First-principles data

Compound  Space group  System  Functional  Remark  Result  experiment
CoI3  R-3  -  rVV10  doubtful  directional harmonic mean hole mass ⟨1/m_h*⟩⁻¹ 2.785 mₑ  -
Nb2WVS8  Pmm2  -  r2SCAN+D3(BJ)  -  density of states within about 0.4 eV of the Fermi energy 0.316 states/eV per atom; largest atomic spin magnetic moment 1.231 Bohr magnetons  -
KAuCdS2(010) surface  P2/c  16.0 Å film  PBEsol  -  ionisation energy 4.94 eV  -
ordered HfSe1.2Te0.8  Cm  -  r2SCAN+D3(BJ)  -  avg. interlayer spacing 6.585 angstrom  -
La3Co2Ni4(010) surface  C2/m  7.9 Å film  PBEsol  -  workfunction 3.41 eV  -
Au3Ag5(100) surface  I-4m2  6.1 Å film  PBEsol  -  workfunction 4.64 eV  -
Pb7Se2Te5  P-1  Sb substituting for Pb (site 1 of 4), 1 in 14  HLE16  -  calculated highest occupied to lowest unoccupied eigenvalue gap 0.000 eV  -
ZrTiCoPd(110) surface  P4mm  8.3 Å film  HSE06  -  calculated band-gap energy 0.00 eV  -
Ba2Sb2O7  Cmcm  -  MACE-MPA-0 (machine-learned potential)  -  atomic volume 16.0 Å3/atom  -
Ta3TiC4(100) surface  I4/mmm  11.0 Å film  TM  -  density of states within about 0.2 eV of the Fermi energy 0.411 states/eV per atom  -
Hf3Zr2MnGaSb2  Amm2  -  LDA (VWN)  -  density of states within about 0.4 eV of the Fermi energy 0.634 states/eV per atom; spin polarization near the Fermi level 15.06 %; largest atomic spin magnetic moment 3.507 Bohr magnetons  -
UNI  P4/nmm  two-dimensional crystal, 1 layer  rVV10  -  enthalpy of formation -1.55 eV/atom  -
Fe2CoPtNi2(110) surface  P4mm  3.6 Å film  PBEsol+DMFT  -  calculated band-gap energy 0.00 eV  -
Y2RuCoSi2  P-4m2  neutral missing yttrium atom, 24-atom cell  r2SCAN  -  average outward relaxation of the first-neighbor shell around the defect -0.011 angstrom; largest displacement of a host atom 0.100 angstrom  -
HfVO4  Pmc2_1  -  rSCAN  -  magnetic moment per atom 0.17 μ_B/atom  -
IrGe4  P3_121  substitutional molybdenum on the iridium site, 1 in 6  HISS  -  density of states within about 0.4 eV of the Fermi energy 0.229 states/eV per atom  -
Y2HfGa2  -  (100) thin film, about 14 Å thick (on the ordered crystal's own axes)  HSE06  -  workfunction 3.23 eV  -
Pt7Ni4  P-1  -  MEAM (force field)  -  atomic volume 13.7 Å3/atom  -
Co2PtNi2  R-3m  (10-11) surface, 4.4 Å film  LDA  -  magnetic moment per atom 1.10 μ_B/atom  -
Na2PbI4  Cmmm  substitutional antimony on the lead site, 1 in 4  r2SCAN  -  net spin magnetic moment per cell 1 Bohr magnetons; largest atomic spin magnetic moment 0.538 Bohr magnetons  -
Hf5AgSn3  P6_3/mcm  substitutional titanium on the hafnium site (7-fold site), 1 in 20  HSE06  -  density of states within about 0.4 eV of the Fermi energy 0.528 states/eV per atom  -
TlCuSe  P4/nmm  two-dimensional crystal, 1 layer  LDA  -  ionisation energy 3.53 eV  -
Ag2GeTe3  Cc  (010) surface, 13.3 Å film  PBEsol  -  ionisation energy 4.96 eV  -
Mn2FeAl3  P4/mmm  -  vdW-DF  -  density of states within about 0.2 eV of the Fermi energy 0.673 states/eV per atom; spin polarization near the Fermi level -45.64 %; largest atomic spin magnetic moment 1.975 Bohr magnetons  -
Tm2Si2O7  C2/m  (110) surface, 5.3 Å film  r2SCAN  not the ground state  largest atomic spin magnetic moment 1.914 Bohr magnetons  -
TiCo6Al  P4/mmm  -  PBEsol  -  unit cell dimension a 3.569 angstrom; c-axis lattice parameter 6.962 angstrom  -
scheelite-type LuVO4  I41/a  -  r2SCAN0  -  calculated max. energy gap near E_F 5.437 eV; calculated highest occupied to lowest unoccupied eigenvalue gap 5.437 eV  LuVO4 (I41/amd): band gap = 3.8 eV (single crystal)
Y5PtZn4  P4/mmm  -  HSEsol  -  calculated band-gap energy 0.00 eV  -
Hf4Co7Ge6  Im-3m  V substituting for Co (6-fold site), 14.3% V  PBEsol  doubtful: the average over energy may be far from the value at the Fermi level itself, and can even change the other way  density of states within about 0.4 eV of the Fermi energy 0.753 states/eV per atom  -
Ti5V7  P-3m1  -  MEAM (force field)  -  atomic volume 15.5 Å3/atom  -
NbMoCo2Si2  Pmn21  -  r2SCAN  -  density 7.870 g cm⁻³; mean distance to the closest neighbouring atom 2.362 angstrom; unit cell dimension a 3.585 angstrom; unit-cell edge length b 6.138 angstrom; c-axis lattice parameter 6.959 angstrom; average distance between Nb and its 11 nearest neighbours 2.712 angstrom  -
Ta3NiS6  P6322  Sn substituting for Ni, 1 in 4  r2SCAN  -  density of states within about 0.4 eV of the Fermi energy 0.341 states/eV per atom; spin polarization near the Fermi level 6.23 %; net spin magnetic moment per cell 4.836 Bohr magnetons; largest atomic spin magnetic moment 1.181 Bohr magnetons  -